r2SCAN run on SrEuCN2Cl2 [Cm, no. 8] finished: site-resolved magnetic moment (Eu) = 6.78 μB